r2SCAN and r2SCAN+rVV10 predicts that lithium hexahydroxyplatinate (Li$_2$Pt(OH)$_6$) (P-3, trigonal) has a largest ω$_{LO}$ among the polar modes of 3632 cm-1.